| Formula | System | Method | Remark | Mean static k value at fixed strain | out-of-plane static permittivity at fixed strain, fourfold axis in plane | Smallest principal component of the clamped static dielectric tensor | ε2^S (static, ε1^S ≤ ε2^S ≤ ε3^S, principal values) | Highest principal component of the static clamped-strain permittivity |
|---|---|---|---|---|---|---|---|---|
| tetragonal ZrO₂:Ti (P42/nmc, Ti at 6.25% of cations) | coherent with the (001) plane of the polar phase at 0% biaxial strain, in its own most stable orientation, one SQS supercell (Zr₃₀Ti₂O₆₄) | r2SCAN+rVV10 | this method missed its lab check | 49.9 | 69.1 | 18.4 | 53.0 | 78.3 |